Simulation summary

With LAK on r²SCAN geometries, we obtain for an In atom (bonded to 5 O and 1 H; to 5 O without the defect; 2.03 Å from the defect) at an O vacancy holding one H (charge +1; as H on metal; the missing O was bonded to 3 In; nearest metals In at 2.0 Å, In at 2.1 Å, In at 2.3 Å, Zn at 3.1 Å and In at 3.1 Å) in amorphous form of InGaZnO4 (remark: such values missed their lab check, which had only other elements; a learned potential made the glass) a quadrupole coupling C_Q of ¹¹⁵In of -192 MHz.